Simulation summary

r2SCAN meta-GGA predicts that O on C's site at the C core of the basal 90° Shockley partial in SiC [P63mc] (4H polytype, Burgers vector 1/3⟨1-100⟩, line along ⟨11-20⟩, glide plane (0001), core structure: glide set, with the single-period reconstruction, one defect per 12.3 Å of line) (remark: not checked against measurements) has a transition level above the bulk valence band (+2/+1, in the bulk) of 1.70 eV and a transition level above the bulk valence band (+1/0, in the bulk) of 1.97 eV.